compound	symmetry	system	functional	electronic DOS in a window of about ±0.4 eV centered on the Fermi energy [states/eV per atom]
Sn2AsTe	P-3m1	selenium dopant on a tellurium site (site 2 of 2), 1 out of 9	r²SCAN+SOC	0.431